Simulation summary

| compound | space group | method | calculated energy band gap [eV] |
|---|---|---|---|
| Rb2BrF7 | C2/c | hybrid DFT (HSE06) | 5.06 |
| PbCdOCl<sub>2</sub> | P2<sub>1</sub>/c, monoclinic | DFT (r2SCAN) | 3.78 |
| SrAl2O(BO3)2 | R-3c | hybrid DFT (HSE06) | 6.42 |
| ZnMn<sub>2</sub>GaO<sub>6</sub> | P1, triclinic | hybrid DFT (HSE06) | 1.25 |